Calculated properties

| Formula | Space group | Functional | Remark | Magnetization M [μ_B/atom] |
|---|---|---|---|---|
| Na₂Sm₃Hg₂Tl₂ intermetallic | I4/mmm | r²SCAN | 4f moments left out | 0.06 |
| K2NbVO6 | R3m | r²SCAN | - | 0.00 |